{"compound": "B12BrCs3H12", "space_group": "R-3m, #166", "method": "DFT-r2SCAN", "highest polar longitudinal optical phonon frequency [cm^-1]": 2588}
{"compound": "Cd4TeSe2S", "space_group": "I-42m", "system": "holes", "method": "r²SCAN + spin-orbit coupling", "remark": "The undoped crystal's own electrons and holes change the coefficient by 10 μV/K or more up to 10¹⁸ per cm³ at 900 K, and the second set's often at heavier doping and lower temperature too. Those values hang on the gap, and on giving electrons and holes the same relaxation time. r2SCAN usually makes a gap too narrow. HSE06 gives these bands a gap of 1.43 eV", "S (300 K, doping 1e+18 cm⁻³) [μV K⁻¹]": 479, "S (300 K, doping 1e+19 cm⁻³) [μV K⁻¹]": 292, "S (300 K, doping 1e+20 cm⁻³) [μV K⁻¹]": 141, "S (300 K, doping 1e+21 cm⁻³) [μV K⁻¹]": 46}
{"compound": "Ba4YbRu3O12", "space_group": "Cm", "system": "at 300 K", "method": "DFT-r2SCAN", "lattice contribution to the thermal conductivity parallel to a [W/m-K]": 2.1, "b-axis lattice thermal conductivity [W/m-K]": 2.0, "phonon thermal conductivity parallel to c [W/m-K]": 2.0}
{"compound": "H8Mg2Na2Ru", "space_group": "Pbam, #55", "method": "DFT-r2SCAN", "hole Fröhlich coupling constant": 6.54, "averaged LO-phonon energy ELO [meV]": 58}
{"compound": "BaF5Sb", "space_group": "Pbcm, #57", "system": "free carriers (electrons)", "method": "HSE06 + spin-orbit coupling", "S (900 K, doping 1e+18 cm⁻³) [μV K⁻¹]": -676, "S (900 K, doping 1e+19 cm⁻³) [μV K⁻¹]": -478, "S (900 K, doping 1e+20 cm⁻³) [μV K⁻¹]": -286, "S (900 K, doping 1e+21 cm⁻³) [μV K⁻¹]": -109}
{"compound": "BiOSbSr4", "space_group": "I4mm, #107", "method": "r²SCAN+rVV10", "remark": "without LO-TO splitting", "maximum zone-center phonon frequency (no LO-TO splitting) [cm^-1]": 294}
{"compound": "Heusler Co2SnZr", "space_group": "Fm-3m, #225", "method": "DFT-r2SCAN", "1D u_rms(Co) at 298 K [Å]": 0.072, "1D u_rms(Zr) at 298 K [Å]": 0.059, "1D u_rms(Sn) at 298 K [Å]": 0.062}
{"compound": "GeTe4Y4", "space_group": "C2/m, #12", "method": "r²SCAN+rVV10", "1D u_rms(Y) at 0 K [Å]": 0.041, "1D u_rms(Ge) at 0 K [Å]": 0.041, "1D u_rms(Te) at 0 K [Å]": 0.039}